DFT results

When the band of the wag of CH2 bonded to C and N (mixed with the umbrella of CH3 bonded to C; 3 modes per cell) at the reacting site after the step O-H* + Hf(NEtMe)4 → O-Hf(NEtMe)3* + HNEtMe on amorphous SiO2 with 4.1 OH per nm² (1.5 nm² cell) is calculated with r²SCAN+rVV10 (remark: one small patch, and a learned potential made the glass; the product may have lower forms), the relative weight of the specified vibration in the band is 57 %.